Calculated properties

When the (11-20) surface plane of In2PtIrMg4 [P-6m2, #187] (d_slab = 11.5 Å) is calculated with r2SCAN, the calculated energy band gap is 0.00 eV.

We ran LDA on the (110) surface plane of Ga3As2Sb [Cmc21, #36] (d_slab = 12.1 Å) and found that its conduction band minimum below the vacuum level is 4.22 eV.

We ran r²SCAN+SOC on C substituting for N (site 1 of 4) in InAl2N2As [Cm] (1 in 12) (remark: doubtful: it includes the strain energy of another functional's geometry) and found that its substitutional energy is 2.27 eV.

When AcLaTl2TeSe3 [Pm] is calculated with PBEsol (remark: doubtful), the electron effective mass m* is 1.22 m₀.